Computed values

The reaction PC4H10O3* → C4H8 + PH2O3* at a full inhibitor layer of butylphosphonic acid (bound by BuPO3H2 → PC4H10O3* + ½ H2; 5.6 per nm²) on bare TiN(100) surface (surface cell area 1.78 nm²) was studied in transition-state theory on optB88-vdW//r²SCAN+rVV10 (remark: r2SCAN+rVV10 missed its lab check on layers' densities and losses; other bonds change too; the saddle may be that of another motion; with estimated vibrations), where its decadic logarithm of the rate constant for the forward step in s⁻¹ at 250 °C equals -26.8. The reaction C2H5O* → C2H5* + O* at a full inhibitor layer of ethanol (bound by EtOH → C2H5O* + H*; 5.1 per nm²) on bare C54 TiSi$_2$(001) surface (surface cell area 1.57 nm²) was studied in transition-state theory on optB88-vdW//r²SCAN+rVV10 (remark: r2SCAN+rVV10 missed its lab check on layers' densities and losses; a lower path may exist; other bonds change too; the slab has a lower form; with estimated vibrations), where its decadic logarithm of the rate constant for the forward step in s⁻¹ at 250 °C equals -1.3.